Simulation summary

reaction Ir(cod)(Cp)* → Ir(cyclo[CCHCHCHCH])(cod)* + H* on Ir(211) precovered with 7.7 O per nm², 1.82 nm² cell, cod: 1,5-cyclooctadiene by harmonic transition-state theory on RPBE//rev-vdW-DF2 (remark: the barrier may be too low, as DFT didn't follow the whole path; may be too fast, as any rise to the separated fragments isn't counted) => 200 °C forward rate constant, log10(k/s⁻¹) 4.0, 300 °C forward rate constant, log10(k/s⁻¹) 5.5, 400 °C forward rate constant, log10(k/s⁻¹) 6.5
zircon-type HfSiO4, substitutional Y on the Hf site, spin-polarized, total moment 1 μB at charge state 0 and 0 μB at charge state -1 by HSE06 + one-dimensional multiphonon theory (remark: the carrier changes its orbital on the way; depends on the cell's size; from an extrapolated curve; other routes probably dominate; near or past the s-wave limit, so it only shows fast capture; such values missed their lab check badly, and real capture can be far faster) => hole capture cross section by direct multiphonon emission at 300 K for the defect in charge state -1 5.3e-15 cm², hole capture cross section by direct multiphonon emission at 450 K for the defect in charge state -1 1.2e-14 cm², direct multiphonon hole capture coefficient at 300 K for the defect in charge state -1 3.3e-08 cm³/s, activation energy of the hole capture cross section near 300 K for charge state -1 0.06 eV
β-Ga2O3 (space group C2/m), Si on Ga's site next to Zn on Ga's site, charge +1, spin 1/2, on the Ga site with 4 O at a mean 1.84 Å and the Ga site with 4 O at a mean 1.84 Å, about C1 symmetry, nucleus: O with 3 Ga at 1.87 to 2.01 Å, 2.4 Å from the atom with the most spin by HSE06 => smallest-magnitude principal value of the ¹⁷O hyperfine tensor -13.6 MHz, intermediate-magnitude principal value of the ¹⁷O hyperfine tensor -13.7 MHz, principal component of A(¹⁷O) with the largest absolute value -126 MHz, core-polarisation term of the isotropic ¹⁷O HFCC 32.0 MHz
gas-phase dissociation ScEt2(NH2)⁻ (rearranged) → ScEt2⁻ + NH2 by ωB97M-V//ωB97X-D3(BJ) (remark: not checked against measurements) => E_diss at 0 K 3.89 eV
a-InGaZnO (In:Ga:Zn = 10:1:1), O atom (neighbours In at 2.08 Å (which has 3 O), In at 2.12 Å (5 O), In at 2.26 Å (5 O), In at 2.52 Å (6 O); 2.87 Å from the defect) at an O vacancy (charge 0; the missing O was bonded to 4 In; nearest metals In at 1.4 Å, In at 2.1 Å, In at 2.2 Å, In at 2.5 Å and In at 3.8 Å) by r²SCAN with half a core hole (remark: such values missed their lab check; a learned potential made the glass; it may ionize in a larger cell) => O K-edge onset energy relative to that of the same atom in the defect-free cell -1.14 eV, centre-of-gravity shift of the O K-edge absorption spectrum with respect to the same atom in the defect-free cell -0.35 eV
Mo(110)/m-HfO2(010)/Mo(110) MIM structure with 5.6 added oxygen atoms per nm², Mo atom (bonded to 1 H at 1.81 Å and 10 Mo at 2.61 to 3.28 Å; bonded to the added H; in the electrode's outer plane) at interstitial H (1.6 Å into the monoclinic HfO2(010) from the electrode's outer plane) in a stack by r²SCAN ΔSCF (remark: atoms' shifts narrowly missed their lab check; one small model of the interface) => Fermi-level-referenced Mo 3d5/2 binding energy (calibrated with one measured line) 227.84 eV, Mo 3d binding energy shift with respect to the average peak position within the electrode without the defect -0.29 eV
Zr substituting for Co at the coincidence interface of Si-terminated CoSi2(111) with Ta-terminated WC-type TaN(0001), A = 0.86 nm² per solute, coincidence lattice of 7:12 surface meshes, azimuthal rotation 10.9°, TaN strained by -2.2% and -2.2% by r2SCAN (remark: not checked against measurements; an idealized interface, with no sites tried inside the TaN; the conductor would break within itself first) => free-surface segregation energy from its most stable form, off the lattice sites beside an empty Co site, in bulk CoSi2 (negative if bound) (solute on the CoSi2 fracture surface) -2.47 eV
Si(100)-(2×1):H with one H bonded to each Si of every dimer, band of the antisymmetric Ir-O stretch of O bonded to C and Ir (mixed with the C-C stretch of CH3 bonded to C; one mode per cell) at the reacting site after the step Si-H* + Ir(acac)3 → Si-Ir(acac)2* + Hacac, 1.2 nm² surface cell by rev-vdW-DF2 (remark: not checked against measurements; the product may have lower forms) => per-cell infrared absorption intensity for light polarized normal to the surface 0.1 km/mol
bare tungsten (110) substrate, band of the W-O stretch of O bonded to Mo and three W (mixed with the Mo-O stretch of O bonded to Mo and three W; the highest in wavenumber of 3 such; one mode per cell) at the reacting site after the step MoO2Cl* → MoO2* + Cl* (earlier: MoO2Cl2 dissociates at its bond to Cl), 1.1 nm² surface cell by r²SCAN+rVV10 (remark: not checked against measurements; other bonds also changed, which the equation doesn't show; the product may have lower forms) => per-cell infrared absorption intensity for light polarized normal to the surface 1.5 km/mol
bare molybdenum (110) substrate, band of the in-plane vibration of H bonded to three Mo (mixed with the up-and-down vibration of H bonded to three Mo; 2 modes per cell) at the reacting site before the step SiH3* → SiH2* + H* (earlier: SiH4 dissociates at its bond to H), 1.1 nm² surface cell by r²SCAN+rVV10 (remark: such values missed their lab check in r2SCAN+rVV10) => ω_harm (lowest mode of the band) 760 1/cm, highest harmonic normal-mode frequency within the band 778 1/cm
indium gallium oxide (amorphous, 2 In per 1 Ga), O atom (neighbours Ga at 2.13 Å (which has 6 O), In at 2.14 Å (6 O), In at 2.18 Å (7 O), In at 2.23 Å (6 O)), sample 2, generated by quenching, no defect introduced, smeared by 1 eV, energy axis anchored to the peak position measured for ZnO by LAK with a full core hole on r²SCAN geometries (remark: not checked against measurements; a learned potential made the glass) => O K-edge absorption cross section at the 1st of 3 peaks 0.97 Mb, cross section at the 2nd of 3 maxima in the O K-edge NEXAFS 0.87 Mb, σ_peak (O K-edge XAS, peak 3 of 3) 0.81 Mb
hydroxylated monoclinic ZrO2(-111) surface (4.5 bridging OH/nm²), surface Zr atom (bonded to 6 O, and to N of the adsorbate; 1.1 Å below the adsorbate-free surface's top heavy atom) beside the adsorbed product of the step O-H* + Ta(NtBu)(NEt2)3 → O-Ta(NtBu)(NEt2)2* + HNEt2, areal coverage of 0.75 per square nanometer by r²SCAN on r²SCAN+rVV10 geometries (remark: the product may have lower forms) => Bader charge on Zr in the ground state 2.65 e, Bader charge on core-ionised Zr, counting the hole's positive charge 2.65 e